Computed values

At the LDA level, PuGe2 (P6/mmm) (remark: not the ground state) shows a min. optical phonon freq. at Γ (imag. as negative) of -26.33 cm^-1.

According to PBEsol, MnF3 (Pm-3m) (spins alternating (001) planes) has a N(E) within ~0.4 eV of E_F of 0.209 states/eV per atom, a maximum site-projected spin moment of 3.598 μ_B and a total energy relative to the ferromagnetically initialized calculation of 81.76 meV per Mn atom. In experiments on MnF3 (monoclinic, C2/c), the ordered moment is 4 μB (for Mn, neutron diffraction).

According to MACE-MPA-0 (machine-learned potential), Co4PtFe (Pmm2) has an atomic volume of 12.1 Å³ per atom.

According to r2SCAN+rVV10, HfSi3C4 (P-43m) (Imm2 order with 50% unlike pairs) has a formation energy from the elements of -0.16 eV/atom.

At the PBEsol level, Fe3Pt5CoNi (Pm) shows a magnetization M of 1.32 μB per atom.

At the HSE06 level, Sr2LiAgP2 (Pmm2) shows a calculated direct band gap of 0.568 eV and a direction-averaged hole mass m_h (harmonic mean) of 0.416 mₑ.

According to LDA, BaCrS2 (P4/nmm) (spins 90° spiral) has a N(E) within ~0.4 eV of E_F of 0.350 states/eV per atom, a maximum site-projected spin moment of 2.852 μ_B and a relative energy (ferromagnetic start = 0) of 9.787 meV per Cr atom.

At the LDA level, Hf5VC6 (C2/m) shows a N(E) within ~0.4 eV of E_F of 0.283 states/eV per atom.

According to PBEsol, AuSnP (C2) has an atomic volume of 22.2 Å³ per atom.

According to PBEsol, MnPdP (Pmmn) (spins up-up-down-down) has a magnetization M of 0.00 μB per atom.

At the PBEsol level, CaCuAsF (P4/nmm) shows a N(E) within ~0.2 eV of E_F of 0.380 states/eV per atom.

At the PET-MAD-S 1.6 (machine-learned potential) level, TaNbC2 (P-3m1) shows a formation energy from the elements of -0.60 eV/atom.